CH3-functionalized α-cristobalite SiO2(101) with 4.9 Si–CH3 sites/nm², Al atom (bonded to 3 Cl, and to O of the surface) of intact adsorbed AlCl3, coverage = 0.61/nm2; HSE06 ΔSCF on r²SCAN+rVV10 geometries (remark: not checked against measurements); core-level Al 2p3/2 binding-energy shift (relative to Al bonded to 3 Cl in gaseous AlCl3) -2.46 eV
the gas-phase dissociation H2SO4⁺ → SO2(OH) + OH⁺, parent molecule: sulfuric acid; ωB97M-V//ωB97X-D3(BJ) (remark: not checked against measurements); dissociation energy at 0 K 5.49 eV
bixbyite In2O3, vacancy on the O sublattice, charge +1, spin 1/2, about C1 symmetry, nucleus: In with 5 O at 2.11 to 2.16 Å, 4.06 Å from the atom with the most spin; DD-PBE0 on HSE06 geometries (remark: probably depends on the cell's size; the isotropic part lacks core polarization); isotropic ¹¹⁵In hyperfine coupling a 676 MHz; axial ¹¹⁵In hyperfine coupling b (A∥ = a + 2b) 13.8 MHz
gaseous Rh(NMe2)3, name: tris(dimethylamido)rhodium; B2GP-PLYP-D3(BJ)//ωB97X-D3(BJ) (remark: not checked against measurements); vertical ionization energy 6.59 eV; adiabatic electron affinity 0.22 eV; anion vertical detachment energy 1.62 eV
ZB InP, Si substitutional on P, spin magnetic moments of 1 and 0 μB in charge states 0 and -1, respectively; DD-r²SCAN (remark: such values missed their lab check); effective phonon energy (charge 0, along the 0/-1 configuration coordinate) 12 meV; relaxation energy (charge -1, from the geometry of charge 0) 0.13 eV; Huang Rhys factor (charge -1, from the geometry of charge 0) 6.7; effective phonon energy (charge -1, along the 0/-1 configuration coordinate) 17 meV; emission width at 0 K (electron capture at charge 0) 0.14 eV
CHCHO* → HCO* + CH* on Ir(111); rev-vdW-DF2 (remark: not checked against measurements); reaction energy (each species adsorbed separately) -0.42 eV
the asymmetric 47° grain boundary (1 -1 0)/(-1 -5 2) in θ-CuAl2; r²SCAN; radius of the largest interstitial hole, to the nearest nucleus 2.04 Å
aqueous [Pb(NH3)4(H2O)]²⁺, roughly square pyramidal, singlet; B3LYP-D4/C-PCM with 12 explicit outer waters; mean bond length from Pb to ammonia 2.572 Å; mean bond length from Pb to water 2.878 Å; number of hydrogen bonds donated to the outer waters 7; number of hydrogen bonds accepted from the outer waters 1
gaseous MoMe5, name: pentamethylmolybdenum; ωB97M-V//ωB97X-D3(BJ); Mo 4d share of the orbital emptied by vertical ionization 88 %; H 1s share of the orbital emptied by vertical ionization 8 %; root-mean-square radius of the orbital emptied by vertical ionization 1.4 Å
B3 AlP, Sn substitutional on P, defect charge -1, carrier-phonon scattering not included; HSE06 (partly with r²SCAN force constants) + T-matrix and Boltzmann transport (remark: the same calculation in r2SCAN missed its lab check on dopants that give free carriers; the defect's scattering is probably a little low); lattice thermal conductivity at 300 K (1e17 defects/cm³) 105 W/(m K); lattice thermal conductivity at 300 K (1e18 defects/cm³) 99.5 W/(m K); lattice thermal conductivity at 300 K (1e19 defects/cm³) 80.0 W/(m K); lattice thermal conductivity at 300 K (1e20 defects/cm³) 42.6 W/(m K); lattice thermal conductivity at 300 K (1e21 defects/cm³) 14.5 W/(m K)
low-density amorphous structure of InGaZnO4 at 5.24 grams per cubic centimetre, O atom (neighbours In at 2.05 Å (which has 4 O), In at 2.08 Å (5 O), In at 2.13 Å (6 O)), pristine, quenched model 8; HSE06 ΔSCF on r²SCAN geometries (remark: not checked against measurements; a learned potential made the glass); core-level O 1s binding-energy shift (relative to its element's mean in the defect-free film) -0.21 eV
Ru(cyclo[CCHCHCHCH])Cp adsorbed on Al-terminated RuAl(100); RPBE//rev-vdW-DF2 (remark: the same calculation in rev-vdW-DF2 missed its lab check); formation energy (against Ru(s), CH4(g) and H2(g)) 12.50 eV
a-InGaZnO (In:Ga:Zn = 1:2:1), Ga atom (bonded to 5 O; 3.63 Å from the defect) at an O vacancy (charge 0; the missing O was bonded to 1 Ga and 3 Zn; nearest metals Zn at 1.5 Å, Zn at 1.6 Å, Zn at 1.6 Å, Ga at 2.7 Å and In at 3.5 Å); HSE06 on r²SCAN geometries (remark: such values missed their lab check; a learned potential made the glass; the sign means little, as η is near 1); quadrupole coupling C_Q of ⁷¹Ga 8.8 MHz
a free-standing (001) film of 6 cation layers cut from polar orthorhombic (Pca21) HfO2, polar axis c, with 1 H2O taken up on each face and 1 × (H⁺ taken off on the positive face and H⁺ added on the negative face) per 26 Å² cell; one-shot HSE06 on r²SCAN+rVV10 orbitals and geometries (remark: not checked against measurements; sensitive to the arrangement of H; the k-mesh can miss a band edge); electron affinity (from the bulk band edge, polarization's positive face) 1.43 eV; electron affinity (from the bulk band edge, polarization's negative face) 0.19 eV
surface reaction Al(CH3CH(CH2)CH3)3F(ads) → Al(CH3CH(CH2)CH3)3(ads) + F(ads) on Al3Ta(110) with Al termination; harmonic transition-state theory on rev-vdW-DF2 (remark: this method missed its lab check on barriers); log10 of the forward rate constant in s⁻¹ (200 °C) 2.9; log10 of the forward rate constant in s⁻¹ (300 °C) 4.8; log10 of the forward rate constant in s⁻¹ (400 °C) 6.1; log10 of the backward rate constant in s⁻¹ (300 °C, per site at unit coverages) 10.0
gas-phase reaction Ti(N(CH3)2)2Cl2 → Ti(CH3NCH2)Cl2 + HN(CH3)2; CCSD(T)//PBE0-D3(BJ) (remark: the same calculation in ωB97M-V missed its lab check on main-group barriers; the saddle lies below the separated products); activation enthalpy at 298 K (one step) 159.3 kJ/mol
an O vacancy in amorphous In-Ga-Zn oxide (In:Ga:Zn = 4:1:1), 174-atom sample no. 7; HSE06 + transition-state theory with r²SCAN prefactors (remark: a learned potential made the glass; not checked against measurements); log10 of the defect's diffusivity in cm²/s (charge +2, at 100 °C) -21.1; log10 of the defect's diffusivity in cm²/s (charge +2, at 200 °C) -17.1; log10 of the defect's diffusivity in cm²/s (charge +2, at 300 °C) -14.5; log10 of the defect's diffusivity in cm²/s (charge +2, at 400 °C) -12.7
Ta (Im-3m), Cl migration by the interstitial mechanism, at the highest saddle for diffusion in three dimensions, Cl next to 8 Ta; r²SCAN (remark: rough, from a coarse k-mesh); relaxation volume 20.8 Å³
Ta(N(CH3)2)4(ad) → Ta(N(CH3)2)3(ad) + N(CH3)2(ad) on TaSi2(10-12) (Si-terminated); optB88-vdW//rev-vdW-DF2 (remark: this method puts whole depositions too far uphill); reaction energy (each species adsorbed separately) -1.60 eV
bare tungsten(110), reaction [C8H20NSi]* + HfCl4 → Cl* + [C8H20NSi]HfCl3* at a full inhibitor layer of butyl(dimethylamino)dimethylsilane (bound by SiMe2(nBu)(NMe2) → SiC8H20N* + ½ H2; 2.0 per nm²), less one molecule per cell,, 10 Pa gas pressure, 1.48 nm² cell; transition-state theory on optB88-vdW//r²SCAN+rVV10 (remark: not checked against measurements; from a constrained structure, not a true saddle; the product can fall back, so it assumes a further step that takes 1 s; with estimated vibrations); log10 of the net rate per site in s⁻¹, ignoring competing reactions (150 °C) -17.1; log10 of the net rate per site in s⁻¹, ignoring competing reactions (250 °C) -16.5; log10 of the net rate per site in s⁻¹, ignoring competing reactions (350 °C) -16.0
rock salt Al0.75Sc0.25N with compensating vacancies on 4.17% of the cation sites and compensating vacancies on 4.17% of the N sites, stress-free, one quasi-random Al34Sc12N46 cell; HSE06 on r²SCAN+rVV10 geometries (remark: this method missed its lab check); calculated band gap (counting any defect levels) 2.65 eV
bare rutile SnO2(110), ordered monolayer of the thiol C18H38S (R-SH → RS* + H*, R = octadecyl, H* on a surface anion); r²SCAN+rVV10 on rev-vdW-DF2 geometries (remark: not checked against measurements; sensitive to the slab's thickness; a small difference, which magnifies errors; at one density or more, the slab's gap closes, so charge may pass between its sides); reaction energy per added molecule (on going from 3.11 to 4.66 per nm², negative if favourable) -1.6 eV
interstitial F at an asymmetric Σ75 (3 -4 0)/(2 -11 10) GB in fcc Cu, 52.2°, ML-potential energy ranking 45 of 62 (1 = lowest energy), solute loading 1.04 atoms per nm²; r²SCAN (remark: not checked against measurements; the solute changed the boundary's structure); segregation energy from its most stable site in bulk Cu (negative if bound) -0.37 eV
β-Si3N4(0001) surface terminated with 6.0 OH nm⁻² and 6.0 NH nm⁻², reaction O-H* + MoCl5 → O-MoCl4* + HCl, 10 Pa gas pressure, 1.50 nm² cell; transition-state theory on optB88-vdW//r²SCAN+rVV10 (remark: r2SCAN+rVV10 missed its lab check on sticking probabilities; a higher saddle may lie on the way; includes a surface proton's move; the slab has a lower form); log10 of the net rate per site in s⁻¹, ignoring competing reactions (150 °C) -4.4; log10 of the net rate per site in s⁻¹, ignoring competing reactions (250 °C) -1.1; log10 of the net rate per site in s⁻¹, ignoring competing reactions (350 °C) -0.1; log10 of the net rate per site in s⁻¹, ignoring competing reactions (450 °C) -0.2